First-principles data

With DFT (r2SCAN), we obtain for Al substituting for Co at the Σ9 (221)[1-10] symmetric tilt grain boundary in fluorite CoSi2 (one solute per 1.27 nm² of GB, occupying the Co site that is most compressed) (remark: not checked against measurements) a segregation energy from a substitutional site in bulk CoSi2 (negative if bound) of 0.14 eV.